DFT results

MACE-MPA-0 (machine-learned potential) predicts that β-quartz SiO<sub>2</sub> has an energy relative to the P6322 structure of 8.96 meV/atom.